Computed values

* Pb3CdSSe3 (Cm), (010) facet, 6.3 Å thick: PBEsol calculated minimum vertical band gap 0.500 eV